Ir4PdAuZn6 [#139] (-1% axial strain in the [001] direction) was studied in HSE06 hybrid DFT, where its atomic volume equals 14.0 Å^3/atom.
Within AM05, Ga2AlNP2 [#44] (at 4 gigapascals) is found to have an atomic volume of 16.3 Å^3/atom.
CuPt-ordered InAlP2 (at 2 gigapascals) was studied in DFT-LDA, where its atomic volume equals 22.0 Å^3/atom.
TlScF6 [#148] (at 20 gigapascals) was studied in r2SCAN meta-GGA, where its atomic volume equals 11.3 Å^3/atom.